r2SCAN meta-GGA gives cubic Sc₂ZnIn (Fm3̄m) (keeping the Sc₂ZnAl lattice) an average DOS within approximately ±0.2 eV of the Fermi level of 0.688 states/eV per atom, an average Fermi velocity of 2.982 10⁵ m/s, a direction-averaged Drude plasma frequency of 3.225 eV and a ρ × λ (directional average) of 16.81 10⁻¹⁶ Ω m².
HISS+SOC predicts that monoclinic K₂Li₄LaAcAs₄ (C2/m) ((001) in-plane biaxial strain of +0.5%) has a calculated electronic band gap of 1.60 eV.
PET-MAD-S 1.6 (machine-learned potential) gives tetragonal KNaLiAsS₄ (I4̄) a vt (polycrystal) of 2.404 km/s and an elastic-constant Debye temperature TD of 277.2 K.
DFT (PBEsol) predicts that CaSnP2O8 (C2/m) has a bulk elastic modulus of 73 GPa.